Simulation summary

| crystal | space group | case | theory | remark | result |
|---|---|---|---|---|---|
| ZrO2:Ga,V (9.38 and 9.38 cat%, respectively) in the monoclinic P21/c phase | - | stress-free, one quasi-random Zr26Ga3V3O64 cell | r²SCAN+rVV10 | - | mean Bader charge of Ga 2.01 e; mean Bader charge of Zr 2.68 e; mean Bader charge of V 2.36 e; mean Bader charge of O -1.29 e |
| the reaction SiH3CH3* → CH3* + SiH3* on Si-terminated tetragonal WSi2(112) precovered with 18.5 W per nm² | - | 1.24 nm² cell | r²SCAN+rVV10//rev-vdW-DF2 | the same calculation in rev-vdW-DF2 missed its lab check on clean surfaces' barriers; an adsorbed state may be short-lived; the layer is metastable; only an estimate, as no saddle converged; further bonds break past the saddle; the top lies below the separated reactants or products | reverse activation barrier from the separately adsorbed products 1.10 eV |
| scission of the Si-N bond of Si(OH)F2-NHSiH3 (a Si3N4 model cluster) by H2F3⁻ in aqueous solution | - | 3 further explicit waters, etchant at 1 mol/L, associative path | ωB97M-V/C-PCM//B3LYP-D4 | this method missed its lab check; ωB97M-V's Si-N barriers are far below those from measured etch rates | Gibbs energy barrier at 25 °C (largest rise from the reactants or any minimum reached first) 30.2 kJ/mol; log10 of the Eyring rate per bond in s⁻¹ (25 °C, 1 mol/L of etchant) 7.5 |
| clean β-Si3N4(10-10) slab | - | O atom (bonded to 2 H, and to Si of the surface) of intact adsorbed H2O, coverage 0.76 per nm² | r²SCAN on r²SCAN+rVV10 geometries | less sure, as electrons probably drifted into a level that the hole pulls down | Bader charge of O (with the core hole, counting its charge) -1.03 e; adsorbate's gain of Bader electrons with the core hole (which overstates the charge transfer) 0.19 |
| an extra Ni atom in amorphous Al3O3N | - | charge +2, Fermi level at mid-gap, mean over cells' lowest sites | DFT (r2SCAN) | not checked against measurements; a learned potential made the glass; the glass settled further in some cells | solution energy (against bulk Ni) 2.35 eV; solution energy (against a free Ni atom) -2.24 eV |
| diffusion of the interstitial O along the coincidence interface of Al-terminated θ-CuAl2(001) with TiN(001) | - | matched at 1:4 surface cells, rotated by 0°, TiN strained by 0.3% and 0.3% | DFT-PBEsol | the same calculation in r2SCAN missed its lab check; an idealized interface | segregation energy from the same defect in bulk CuAl2 (negative if bound) -0.32 eV |
| m-zirconium oxide | - | germanium at the zirconium position complexed with germanium at the zirconium position (Ge_Zr–Ge_Zr), charge -1, spin 1/2, about C1 symmetry, nucleus: O with 3 Zr at 2.13 to 2.24 Å and 1 Ge at 2.41 Å, 2.41 Å from the atom with the most spin | PBEsol on HSE06 geometries | this charge is never the stable one | isotropic ¹⁷O hyperfine coupling a -39.7 MHz; axial ¹⁷O hyperfine coupling b (A∥ = a + 2b) -11.4 MHz; quadrupole coupling eQVzz/h of ¹⁷O -0.98 MHz; net spin on the atom (in its Voronoi cell) 0.086 electrons |
| bare MgO(100) | - | ligand transfer O* + NbCl5 → O-NbCl4* + Cl*, which hands Cl to a top Mg atom (originally bonded to 5 O), 1.41 nm² cell | HSE06-D3(BJ)//r²SCAN+rVV10 | not checked against measurements; the ligand ends on another atom | reaction energy (from the separated reactants to the product) -1.96 eV |
| amorphous SiO2 with 4.1 OH/nm² | - | band of the bend of OH bonded to Si (the higher in wavenumber of 2 such; one mode per cell) at the reacting site after the step O-H* + SiMe3(OEt) → O-SiMe2(OEt)* + CH4, 1.5 nm² cell | r²SCAN+rVV10 | such values missed their lab check in r2SCAN+rVV10; one small patch, and a learned potential made the glass; the product may have lower forms | harmonic wavenumber 1210 cm-1; harmonic wavenumber with D in place of H 885 cm-1 |
| α-quartz germanium oxide | - | vacancy-mediated sulfur diffusion on the oxygen sublattice, path: the lowest for long-range travel along one line, charge +2 | DFT (r2SCAN) | a rival form or path lies close; depends on the cell's size; not checked against measurements | lowest principal value of the saddle's elastic dipole less the ground state's orientation average (positive if it expands the crystal) -17.9 eV; middle principal value of the saddle's elastic dipole less the ground state's orientation average (positive if it expands the crystal) 0.5 eV; highest principal value of the saddle's elastic dipole less the ground state's orientation average (positive if it expands the crystal) 6.7 eV |
| amorphous In-Ga-Zn oxide (In:Ga:Zn = 1:4:1) | - | O atom (neighbours Ga at 1.89 Å (which has 4 O), Ga at 1.89 Å (4 O), In at 2.27 Å (5 O), Zn at 2.43 Å (5 O)), defect-free, quenched sample 2, 1 eV broadening, energy scale calibrated to ZnO's measured peak | r²SCAN with half a core hole | not checked against measurements; a learned potential made the glass | peak cross-section of the O K-edge absorption (1st of 3 peaks) 1.31 Mb; peak cross-section of the O K-edge absorption (2nd of 3 peaks) 1.24 Mb; peak cross-section of the O K-edge absorption (3rd of 3 peaks) 0.69 Mb |
| rhombohedral perovskite lanthanum aluminum oxide | - | calcium at the lanthanum position complexed with nitrogen at the oxygen position (Ca_La–N_O), charge +2, atom: N with 2 O at 1.51 Å, 1 Al at 1.84 Å, 1 Ca at 2.29 Å and 3 La at 3.17 to 3.24 Å, part of the defect | PBEsol ΔSCF on r²SCAN geometries | such values missed their lab check | core-level N 1s binding-energy shift (relative to N on O's site at charge -1) 6.16 eV |
| TS2 of water-mediated Si-N bond cleavage in the SiF3-N(SiH3)2 cluster (silicon nitride model) in aqueous solution | - | 6 further explicit waters, in pure water, associative path; at this point: H transfer | ωB97M-V/SMD//B3LYP-D4 | - | Si-N Wiberg bond order (bond to the leaving group) 0.73; intrinsic atomic orbital charge on the central Si 1.97 e; intrinsic atomic orbital charge on the leaving N -1.33 e |
| clean surface of amorphous Al2O3 | - | ligand transfer O* + TiF4 → O-TiF3* + F*, which hands F to a top Al atom (originally bonded to 3 O), 1.11 nm² cell | r²SCAN+rVV10 | includes a rearrangement of the surface; one patch of a glass that a learned potential made | zero-point correction to the reaction energy (from the separated reactants to the product) 0.03 eV |
| reconstruction of clean monoclinic HfO2(001) in which 2 F were then put in place of O at 0.9 per nm² | - | recoil ejection of Hf from the surface, kick along the outward normal to the Hf atom, which has 5 Hf-O and 1 Hf-F bonds to the surface and lies 1.20 Å below the highest atom, 1.06 nm² cell at 0 K, one trajectory after a recoil of 18.36 eV, the departing fragment being the kicked atoms with any ligands that hung on them, less any that have broken away | r²SCAN molecular dynamics | - | greatest force pulling the departing fragment back 6.34 eV/Å; rise of the departing fragment at the greatest force 2.70 Å |
| amorphous InGaZnO4 with 6.9 OH/nm² | - | band of the bend of OH bonded to two Zn (one mode per cell) at the reacting site before the step O-H* + MoO2Cl2 → O-MoO2Cl* + HCl, 1.2 nm² cell | DFT-PBEsol | such values missed their lab check in r2SCAN+rVV10; one small patch, and a learned potential made the glass | harmonic wavenumber 762 cm-1 |
| single Cs atom on free-standing graphene with a divacancy co-doped by N and O alternating over its 4 rim sites | - | at the transition state for passing through | r²SCAN+rVV10 | - | shortest Cs-O distance 2.71 Å; deformation energy of the sheet 5.34 eV |
| CH3C(C)CH adsorbed on Al/Cu-terminated θ-CuAl2(101) | - | - | optB88-vdW//rev-vdW-DF2 | the same calculation in rev-vdW-DF2 missed its lab check | formation energy (against CH4(g) and H2(g)) 4.38 eV |
| transition state of the gas-phase abstraction Rh(EtCp)(CO)2 + Cl → Rh(cyclo[C(CH2CH2)CHCHCHCH])(CO)2 + HCl | - | doublet path | ωB97X-D3(BJ) | - | magnitude of the imaginary frequency 916 cm-1; total Hirshfeld charge on the first reactant's atoms 0.19 e; net spin population on the first reactant's atoms 0.66 |
| the reaction Al(CH3CH(CH2)CH3)(dmap)* → Al(dmap)* + CH3CH(CH2)CH3* on Al-terminated Ni2Al3(10-11) | - | dmap: 1-dimethylamino-2-propoxide | harmonic transition-state theory on r²SCAN+rVV10//rev-vdW-DF2 | the same calculation in rev-vdW-DF2 missed its lab check on barriers | log10 of the forward rate constant in s⁻¹ (200 °C) 2.0; log10 of the forward rate constant in s⁻¹ (300 °C) 3.9; log10 of the forward rate constant in s⁻¹ (400 °C) 5.2; log10 of the backward rate constant in s⁻¹ (300 °C, per site at unit coverages) 3.0 |
| 4H-SiC(0001) with one OH on every top-layer Si atom | - | ordered monolayer of the silanetriol C11H26O4Si (O-H* + R-Si(OH)3 → O-Si(OH)2R* + H2O, R = 11-hydroxyundecyl), 3.49 molecules per nm², 2 per cell | optB88-vdW on rev-vdW-DF2 geometries | not checked against measurements; on the hexagonally stacked one of this polytype's two terraces; the silanes aren't cross-linked | reaction energy per molecule (from the uncoated surface and the gas, negative if favourable) -1.79 eV |
| wurtzite ZnO | P63mc | vanadium (V, which isn't a vacancy) on Zn's site, charge +1, spin 1, about C3v symmetry, nucleus: Zn with 4 O at 1.95 to 2.04 Å, 3.22 Å from the atom with the most spin, mean of 3 alike | DD-PBE0 on HSE06 geometries | - | quadrupole coupling eQVzz/h of ⁶⁷Zn 13.7 MHz; net spin on the atom (in its Voronoi cell) 0.002 electrons |
| sinoite (disilicon dinitride oxide) | - | carbon at the nitrogen position complexed with nitrogen on the oxygen site (C_N–N_O), charge +1, spin 1/2, about C1 symmetry, nucleus: Si with 1 O at 1.64 Å, 2 N at 1.70 to 1.71 Å and 1 C at 2.02 Å, 3.15 Å from the atom with the most spin | r²SCAN on HSE06 geometries | - | net spin on the atom (in its Voronoi cell) 0.053 electrons |
| ScF3(100) surface at a six-coordinate site | - | ligand transfer F* + Al(CH3)3 → CH3* + AlF(CH3)2, which hands CH3 to a top Sc atom (originally bonded to 6 F), 1.62 nm² cell | transition-state theory on rev-vdW-DF2//r²SCAN+rVV10 | r2SCAN+rVV10 missed its lab check on barriers; a higher saddle may lie on the way; a lower path may exist; the products lie above the transition state | log10 of the rate of crossing the barrier in s⁻¹ (from the gas at 1 Torr, per free site, 350 °C) 3.9; log10 of the rate constant of crossing the barrier in s⁻¹ (from the adsorbed state, 150 °C) 5.4; log10 of the rate constant of crossing the barrier in s⁻¹ (from the adsorbed state, 250 °C) 6.6; log10 of the rate constant of crossing the barrier in s⁻¹ (from the adsorbed state, 350 °C) 7.4 |